Computed values

Compound, Space group, Functional, Remark, Result
TiO2(112) (I41/amd)/tetragonal Ba4Sb2O(001) stack, -, r²SCAN+rVV10, -, work of separation 0.753 J/m²; shortest distance across 2.67 Å; interface dipole 1.49 eV
MoZnAl2, I4/mmm, DFT-r2SCAN, -, volume 14.6 Å³/atom
monolayer HfS3 stacked on monolayer HfSeS, -, r²SCAN+rVV10 with HSE06 band edges, -, electron barrier from the lower sheet into the upper 0.0872 eV
"cubic Au(111)/hexagonal CuAlO2(11-20) stack, coincidence cell 2", -, r²SCAN+rVV10, this method failed a lab check: work of separation, work of separation 1.11 J/m²
Sn in contact with GaP(100), -, DFT-r2SCAN, -, interface energy 0.539 J/m²
Al(111)/1L-GaTe contact, -, r²SCAN+rVV10 with HSE06 band edges, "this method failed a lab check: a barrier's change between two contacts, against spectra", electron barrier 0.561 eV; hole barrier 1.56 eV
tetragonal BiOF(001) with a cubic CaSe(100) overlayer, -, r²SCAN+rVV10 with HSE06 band edges, -, valence offset (film less substrate) 2.97 eV; conduction offset (film less substrate) 1.61 eV
tetragonal Ga2AsP(100) [zincblende (110)] with a cubic MgAl2O4(110) overlayer, -, r²SCAN+rVV10 with HSE06 band edges, -, valence offset (film less substrate) -3.87 eV; conduction offset (film less substrate) 1.64 eV